Computed values

When a Bi-for-Al substitution in monoclinic Al$_7$BN$_8$ [#8] (ordered-alloy cell, site 4b, N coordination number 4, mean interatomic distance to these N atoms 1.88 Å) is calculated with G₀W₀@r2SCAN + r2SCAN relaxation energies (remark: spin-orbit coupling matters here, and is left out; the host's gap may be too narrow; not converged with the cell's size; not checked against measurements), the transition level ε(+2/+1) measured from the VBM is 1.89 eV and the transition level ε(+1/0) measured from the VBM is 2.29 eV.
We ran DD-RSH-CAM on Re on Sb's site in BiSbTe3 [P2/m] (an ordered alloy) (remark: an unsure finite-size correction; spin-orbit coupling matters here, and is left out; less sure for a partly filled d or f shell; this method missed its lab check) and found that its transition level ε(+1/0) measured from the VBM is 0.38 eV and its donor ionization energy (+1/0) is 0.09 eV.
When Hf on B's site in free-standing monolayer h-BN is calculated with rev-vdW-DF2 (remark: depends on the cell's size; the electrons may not be bound; such values missed their lab check), the acceptor ionization energy (0/-1) is 4.72 eV and the ε(0/-1) vs. vacuum is -1.26 eV.
When a Pd-for-Y substitution in YAG (yttrium aluminum garnet) is calculated with HSE (remark: less sure for a partly filled d or f shell; the carriers may be the host's own; a charge may not be stable; the host's gap may be too narrow), the transition level ε(+2/+1) measured from the VBM is 0.43 eV, the transition level ε(+2/+1) measured down from the CBM is 5.86 eV, the transition level ε(-2/-3) measured from the VBM is 5.86 eV and the transition level ε(-2/-3) measured down from the CBM is 0.42 eV.
We ran DD-r2SCAN on a vacancy on the Al sublattice in theta-aluminium oxide (4-fold O-coordinated Al site, mean distance 1.77 Å, total magnetic moment 2 μB for q = +1 and 3 μB for q = 0) (remark: the spin is unsure) and found that its transition level ε(+1/0) measured from the VBM is 1.69 eV and its donor ionization energy (+1/0) is 6.96 eV.
When Ca on Y's site next to F on O's site in cubic Y2O3 [Ia-3] (in its lowest form at each charge) is calculated with DD-r2SCAN (remark: not checked against measurements), the acceptor ionization energy (0/-1) is 6.14 eV, the linear pressure coefficient of ε(0/-1) − E$_{VBM}$ is 17 meV/GPa and the pressure dependence of the (0/-1) level depth below E$_C$, d(E$_C$ − E$_T$)/dP is 13 meV/GPa.
When a Co-for-La substitution in hexagonal lanthanum(III) oxide [#164] is calculated with r2SCAN with HSE06 band edges (remark: less sure for a partly filled d or f shell; r2SCAN misplaces the host's 4f levels; the host's gap may be too narrow; this method missed its lab check), the transition level ε(-1/-2) measured from the VBM is 3.86 eV, the transition level ε(-1/-2) measured down from the CBM is 1.42 eV, the transition level ε(-2/-3) measured from the VBM is 4.82 eV and the transition level ε(-2/-3) measured down from the CBM is 0.46 eV.
We ran HSE on an interstitial Ag atom in alpha-quartz germanium oxide (remark: a lower state may be missing; a less sure level; less sure for a partly filled d or f shell; the host's gap may be too narrow; this method missed its lab check) and found that its transition level ε(+2/+1) measured from the VBM is 0.90 eV and its transition level ε(+2/+1) measured down from the CBM is 4.69 eV.
When Cl on C's site next to interstitial F in 4H-SiC [P63mc] (on the hexagonal site of C, net spin 1 μB at charge +1 and 0 μB at charge 0) is calculated with HSE, the transition level ε(+1/0) measured from the VBM is 2.52 eV and the donor ionization energy (+1/0) is 0.62 eV.
We ran HISS on interstitial Ta in β-Si3N4 [P63/m] (net spin 2 μB at charge +3 and 3 μB at charge +2) (remark: this method missed its lab check) and found that its transition level ε(+3/+2) measured from the VBM is 1.14 eV and its transition level ε(+3/+2) measured down from the CBM is 5.48 eV.
When Be on Hf's site in HfZrO4 [P-1] (an ordered alloy) is calculated with HSE (remark: the host's gap may be too narrow), the transition level ε(+2/+1) measured from the VBM is 1.23 eV and the transition level ε(+2/+1) measured down from the CBM is 4.21 eV.
When a pair made of a Fe-for-Ga substitution and the N self-interstitial in alpha-gallium(III) nitride (global-minimum configuration found for each charge state) is calculated with DD-r2SCAN (remark: not checked against measurements), the acceptor ionization energy (0/-1) is 2.87 eV, the linear pressure coefficient of ε(0/-1) − E$_{VBM}$ is -2 meV/GPa and the pressure dependence of the (0/-1) level depth below E$_C$, d(E$_C$ − E$_T$)/dP is 40 meV/GPa.